Simulation summary

Formula  Case  Functional  Remark  E(TS) − E(neutral DB) − E(H2, gas) − E(hole at InP VBM) [eV]
In dangling bond with two P and one O back bonds near the interface between Al2O3 and In-terminated InP(001)  0.4 Å into the InP from interface 2, the lower cation-terminated (001) face of InP against Al2O3, total charge +1, reaction: In-H + H in a bond of the channel → bare In + H2  HISS  one path at one site in one model; the bonds that change differ from those named; not checked against measurements  -0.17